Calculated properties

[PBEsol] orthorhombic GdPd₂GaSi₂ (Cmmm): calculated density = 8.381 g/cc, mean NN distance = 2.620 Å, a = 5.215 Å, lattice constant b = 9.222 Å, unit cell dimension c = 4.087 Å, average distance between Ga and its 8 nearest neighbours = 2.619 Å
[PBEsol] tetragonal Mn₄Fe₂Pt₂PdNi (I4mm): calculated density = 11.41 g/cc, mean NN distance = 2.521 Å, a = 3.944 Å, unit cell dimension c = 33.17 Å, average distance between Fe and its 12 nearest neighbours = 2.579 Å, average distance between Mn and its 12 nearest neighbours = 2.657 Å
[r2SCAN] Ru4NiAl3Ge2 (C2/m): calculated density = 8.780 g/cc, mean NN distance = 2.517 Å, a = 12.60 Å, lattice constant b = 4.211 Å, unit cell dimension c = 5.113 Å, lattice parameter β (conventional cell) = 106.1 °
[r2SCAN] Nb8NiPt3 (I4mm): calculated density = 11.41 g/cc, mean NN distance = 2.723 Å, a = 4.693 Å, unit cell dimension c = 18.34 Å, average distance between Pt and its 14 nearest neighbours = 2.945 Å, average distance between Ni and its 14 nearest neighbours = 2.936 Å
[r2SCAN] CuAu5Ag2In6Sn2 (Fmm2): calculated density = 10.90 g/cc, mean NN distance = 2.769 Å, a = 7.291 Å, lattice constant b = 8.757 Å, unit cell dimension c = 20.90 Å, average distance between Au and its 9 nearest neighbours = 2.939 Å
[PBEsol] tetragonal Pt₂Ni₂Cu₃Ru (I4mm): calculated density = 13.41 g/cc, mean NN distance = 2.512 Å, a = 3.749 Å, unit cell dimension c = 14.08 Å, average distance between Cu and its 12 nearest neighbours = 2.576 Å, average distance between Ru and its 12 nearest neighbours = 2.627 Å
[PBEsol] cubic VCr₃Ru₄ (Im-3m): calculated density = 9.855 g/cc, mean NN distance = 2.557 Å, a = 5.906 Å, average distance between V and its 8 nearest neighbours = 2.557 Å, average distance between Cr and its 8 nearest neighbours = 2.557 Å
[r2SCAN] monoclinic Cs₂U₂O₆BrCl (Pm): calculated density = 5.539 g/cc, mean NN distance = 2.287 Å, a = 7.816 Å, lattice constant b = 4.163 Å, unit cell dimension c = 9.104 Å, lattice parameter β (conventional cell) = 105.3 °